{"compound": "W", "space_group": "No. 229", "system": "ordered alloy with Bi substituting for 1 of 16 W atoms, neutral W15Bi cell of symmetry Pm-3m, in tension along [100], other stresses relaxed", "method": "DFT (PBEsol)", "remark": "not checked against measurements; earlier instabilities weren't tested", "ideal tensile strength (first peak of the true stress) [GPa]": 21.0, "engineering tensile strain at the peak stress [%]": 15, "change in the ideal tensile strength from the pure host's [%]": -29.4}
{"compound": "fcc Cu Σ5(310)[001] symmetric tilt grain boundary with substitutional Mo", "system": "one Mo atom per 0.20 nm² of boundary, pulled along its normal at 0 K with the lateral lattice held, 40-site bicrystal 3.6 Å across at its narrowest with boundaries 12 Å apart", "method": "RPBE", "remark": "not checked against measurements; usually a few % past an instability", "ideal tensile strength (the highest normal stress) [GPa]": 16.6}